## reduced-density amorphous InGaZnO₄ (ρ = 5.24 g cm⁻³), O atom (bonded to 1 In, 1 Ga and 1 Zn; 2.93 Å from the defect) at an O vacancy holding two H (charge +2; as one H on metal and a hydroxyl; the missing O was bonded to 1 In, 1 Ga and 1 Zn; nearest metals Ga at 1.6 Å, Zn at 2.0 Å, Zn at 3.0 Å, In at 3.0 Å and In at 3.6 Å)
LAK on r²SCAN geometries results
remark: such values missed their lab check; a learned potential made the glass
¹⁷O C_Q: 4.86 MHz